{"formula": "double perovskite strontium yttrium tantalate", "case": "Y_Sr center", "xc": "r2SCAN with HSE06 band edges", "remark": "further charges may be stable", "(1+/0) thermodynamic transition level above the valence band edge [eV]": 4.94, "(1+/0) thermodynamic transition level below the conduction band edge [eV]": 0.54}
{"formula": "MnSc2TeO8(0 1 0) surface", "sg": "Cmmm", "case": "terminated by 2 O, with MnSc2TeO4 beneath", "xc": "r2SCAN+U", "magnetic moment within the atomic spheres of the uppermost Mn atoms [Bohr magnetons]": 2.73}